O₆Pb₂TiZr in R3m, No. 160, lead-site niobium (Nb_Pb), substitutional site 3a, coordination number 9 with O ligands, mean bond length at the site 2.77 Å by HSE => nearest-neighbour Nb–O distance, charge state 0 2.07 Å, niobium displacement from the lattice site in the 0 charge state 1.10 Å, nearest-neighbour Nb–O distance, charge state -1 2.09 Å, niobium displacement from the lattice site in the -1 charge state 1.19 Å